Simulation summary

CaCoSi (space group No. 129) | r²SCAN | phonon energy below which half of the resistivity at 77 K lies 12 meV
X1-Nd₂O₅Si | r²SCAN | strongest infrared line 917 cm-1 | strongest infrared line's intensity 742 km/mol | total infrared intensity 6330 km/mol | highest polar longitudinal frequency 1036 cm-1
HfLa₂O₅ (space group No. 62) | r²SCAN | nearest neighbours (Hf–O) 2.03 Å | nearest neighbours (La–O) 2.31 Å
CaTm2S4 (space group Pnma) | r²SCAN | isochoric specific heat at 298 K 0.319 J/(g K)
AuBr₄Rb (space group No. 14) | r²SCAN+rVV10 | mean phonon frequency (Rb) 64 cm-1 | mean phonon frequency (Au) 115 cm-1 | mean phonon frequency (Br) 109 cm-1
ordered Mg₀.₅Zn₀.₅O (space group No. 33), 300 K | r²SCAN | cubic forces at classical thermal displacements percent of harmonic 20 | four phonon percent of heat carrying phonons scattering 5 | tunnelling percent of conductivity 1
BaCoTeO6 (space group C2), at 300 K | r²SCAN+U | lattice thermal conductivity within one 100 nm grain (a) 5.6 W/(m K) | lattice thermal conductivity within one 100 nm grain (b) 4.7 W/(m K) | lattice thermal conductivity within one 100 nm grain (c) 2.6 W/(m K)
monoclinic LaO₄Ta (space group No. 14), hole transport | HSE06+SOC | Seebeck coefficient at 300 K (doping 1e+18 per cm³) 694 μV/K | Seebeck coefficient at 300 K (doping 1e+19 per cm³) 496 μV/K | Seebeck coefficient at 300 K (doping 1e+20 per cm³) 306 μV/K | Seebeck coefficient at 300 K (doping 1e+21 per cm³) 151 μV/K
InO₈P₂Ta (space group No. 12), hole transport | HSE06+SOC | Seebeck coefficient at 300 K (doping 1e+18 per cm³) 733 μV/K | Seebeck coefficient at 300 K (doping 1e+19 per cm³) 534 μV/K | Seebeck coefficient at 300 K (doping 1e+20 per cm³) 337 μV/K | Seebeck coefficient at 300 K (doping 1e+21 per cm³) 148 μV/K
norsethite BaC₂MgO₆ (space group No. 167), conduction-band electrons | r²SCAN+SOC | highest power factor over relaxation time (300 K) 6.7 ×10¹⁰ W/(m K² s) | highest power factor over relaxation time (600 K) 19 ×10¹⁰ W/(m K² s) | highest power factor over relaxation time (900 K) 32 ×10¹⁰ W/(m K² s)
Sn7GeO16 (space group Immm), at 300 K | r²SCAN | frequency below which heat is carried (50%) 87 cm-1 | frequency below which heat is carried (90%) 196 cm-1
CaF₈Y₂ (space group No. 42), hole transport | HSE06+SOC (remark: The holes are so heavy that they may hop rather than move in bands, which the calculation assumes) | highest power factor over relaxation time (300 K) 5.3 ×10¹⁰ W/(m K² s) | highest power factor over relaxation time (600 K) 5.1 ×10¹⁰ W/(m K² s) | highest power factor over relaxation time (900 K) 6.1 ×10¹⁰ W/(m K² s)
ZnN4H8Cl2 (space group C2/m) | r²SCAN+rVV10 (remark: without LO-TO splitting) | top optical phonon 3449 cm-1
C₂FeO₆Sr (space group No. 2) | r²SCAN+U and HSE06 | strongest infrared line 1431 cm-1 | strongest infrared line's intensity 3106 km/mol | total infrared intensity 7688 km/mol | highest polar longitudinal frequency 1581 cm-1
MnNOSi (space group No. 29) | r²SCAN+U and HSE06 (remark: signs depend on the cell's orientation) | piezoelectric strain coefficient (d15) -0.6 pC/N | piezoelectric strain coefficient (d24) 1.7 pC/N | piezoelectric strain coefficient (d31) -9.0 pC/N | piezoelectric strain coefficient (d32) -3.3 pC/N | piezoelectric strain coefficient (d33) 16.3 pC/N
AuTe₂Y (space group No. 38), hole transport | r²SCAN+SOC (remark: The undoped crystal's own electrons and holes change the coefficient by 10 μV/K or more up to 10²¹ per cm³ at 300 K, up to 10²¹ at 600 K and up to 10²¹ at 900 K, and the second set's often at heavier doping and lower temperature too. Those values, of which some even have their sign reversed, hang on the overlap, and on giving electrons and holes the same relaxation time. r2SCAN can close a real gap. HSE06 gives these bands no gap) | Seebeck coefficient at 900 K (doping 1e+18 per cm³) -4 μV/K | Seebeck coefficient at 900 K (doping 1e+19 per cm³) -4 μV/K | Seebeck coefficient at 900 K (doping 1e+20 per cm³) -4 μV/K | Seebeck coefficient at 900 K (doping 1e+21 per cm³) -7 μV/K
Sr4O(SeO3)Se2 (space group Pm) | r²SCAN (remark: signs depend on the cell's orientation) | piezoelectric strain coefficient (d11) -3.7 pC/N | piezoelectric strain coefficient (d12) 1.4 pC/N | piezoelectric strain coefficient (d13) 0.0 pC/N | piezoelectric strain coefficient (d15) 1.4 pC/N | piezoelectric strain coefficient (d24) -5.7 pC/N | piezoelectric strain coefficient (d26) 0.8 pC/N
AgBiK₂ (space group No. 63) | r²SCAN+SOC (remark: The undoped crystal's own electrons and holes change the coefficient by 10 μV/K or more up to 10¹⁸ per cm³ at 900 K, and the second set's often at heavier doping and lower temperature too. Those values hang on the gap, and on giving electrons and holes the same relaxation time. r2SCAN usually makes a gap too narrow. HSE06 gives these bands a gap of 1.12 eV) | undoped conductivity over relaxation time (a, 600 K) 0.00019 ×10¹⁸ per Ω m s | undoped conductivity over relaxation time (a, 900 K) 0.010 ×10¹⁸ per Ω m s | undoped conductivity over relaxation time (b, 600 K) 0.00036 ×10¹⁸ per Ω m s | undoped conductivity over relaxation time (b, 900 K) 0.017 ×10¹⁸ per Ω m s | undoped conductivity over relaxation time (c, 600 K) 0.00043 ×10¹⁸ per Ω m s | undoped conductivity over relaxation time (c, 900 K) 0.025 ×10¹⁸ per Ω m s
vacancy-ordered double perovskite Br₆Cs₂Sn (space group No. 225) | r²SCAN+rVV10 | highest phonon frequency 230 cm-1 | highest longitudinal phonon frequency at gamma 229 cm-1 | mean phonon frequency 95 cm-1 | Debye temperature of the mean phonon frequency 182 K | widest phonon gap 21 cm-1 | zero point energy 17.6 meV/atom
CK₃O₈V (space group No. 8) | r²SCAN | refractive indices for light polarised (at θ = 47° from z and φ = 180° from x) 1.584 | refractive indices for light polarised (along b) 1.594 | refractive indices for light polarised (at θ = 43° from z and φ = 0° from x) 1.612
F₃Sn (space group No. 225), conduction-band electrons | r²SCAN+SOC | highest power factor over relaxation time (300 K) 12 ×10¹⁰ W/(m K² s) | highest power factor over relaxation time (600 K) 33 ×10¹⁰ W/(m K² s) | highest power factor over relaxation time (900 K) 55 ×10¹⁰ W/(m K² s)
Ba₂O₃Pd (space group No. 71) | r²SCAN+SOC (remark: The undoped crystal's own electrons and holes change the coefficient by 10 μV/K or more up to 10¹⁸ per cm³ at 300 K, up to 10²⁰ at 600 K and up to 10²⁰ at 900 K, and the second set's often at heavier doping and lower temperature too. Those values, of which some even have their sign reversed, hang on the gap, and on giving electrons and holes the same relaxation time. r2SCAN usually makes a gap too narrow. HSE06 gives these bands a gap of 1.70 eV) | undoped conductivity over relaxation time (300 K) 0.018 ×10¹⁸ per Ω m s | undoped conductivity over relaxation time (600 K) 0.82 ×10¹⁸ per Ω m s | undoped conductivity over relaxation time (900 K) 3.6 ×10¹⁸ per Ω m s
FeB-type SiTh | r²SCAN | plasma energy 2.8 eV | root mean square Fermi speed 0.38 ×10⁶ m/s | states of both spins at Fermi level 0.52 per eV per atom | electron phonon coupling lambda 0.48 | transport electron phonon coupling 0.45 | phonon energy below which half of the transport coupling lies 12 meV
Mn2SnSe4 (space group Pnma), at 300 K | r²SCAN+rVV10 | cubic forces at classical thermal displacements percent of harmonic 20 | four phonon percent of heat carrying phonons scattering 10 | tunnelling percent of conductivity 18
La₂O₆S (space group No. 15), hole transport | r²SCAN+SOC | Seebeck coefficient at 300 K (doping 1e+18 per cm³) 780 μV/K | Seebeck coefficient at 300 K (doping 1e+19 per cm³) 582 μV/K | Seebeck coefficient at 300 K (doping 1e+20 per cm³) 383 μV/K | Seebeck coefficient at 300 K (doping 1e+21 per cm³) 185 μV/K
ordered Mg₀.₅Hg₀.₅Te (space group No. 115) | r²SCAN+rVV10 and r²SCAN (remark: signs depend on the cell's orientation) | piezoelectric stress coefficient (e15) -0.09 C/m² | piezoelectric stress coefficient (e31) -0.16 C/m²
RbDyS2 (space group R-3m), electrons | r²SCAN+SOC | Seebeck coefficient at 600 K (doping 1e+18 per cm³) -622 μV/K | Seebeck coefficient at 600 K (doping 1e+19 per cm³) -424 μV/K | Seebeck coefficient at 600 K (doping 1e+20 per cm³) -232 μV/K | Seebeck coefficient at 600 K (doping 1e+21 per cm³) -81 μV/K
OSn (space group No. 19) | r²SCAN | largest shear thickness coupling k2 5.0 % | largest clamped film e31f 0.40 C/m² | largest harvesting figure 1.3 GPa
B2 TlY | PBEsol+SOC | electron phonon coupling lambda 0.31 | three lowest branches share of lambda 68 % | superconducting temperature 0.00 K | superconducting temperature anisotropic 0.25 K | Sommerfeld coefficient with phonon enhancement 5.1 mJ/(K² mol of formula units) | states of both spins at Fermi level 0.82 per eV per atom
PKU-5 (Al4B6O15), at 600 K | r²SCAN | frequency below which heat is carried in 100 nm grains (50%) 107 cm-1 | frequency below which heat is carried in 100 nm grains (90%) 280 cm-1
O₈SeTi₃ (space group No. 1), conduction-band electrons | r²SCAN+SOC | Seebeck coefficient at 900 K (doping 1e+18 per cm³) -768 μV/K | Seebeck coefficient at 900 K (doping 1e+19 per cm³) -569 μV/K | Seebeck coefficient at 900 K (doping 1e+20 per cm³) -372 μV/K | Seebeck coefficient at 900 K (doping 1e+21 per cm³) -183 μV/K
Ba₂O₅Te₂ (space group No. 6) | r²SCAN | largest Pockels coefficient 1.53 pm/V | largest n3r 11.5 pm/V | largest n3r over the permittivity along the field 1.17 pm/V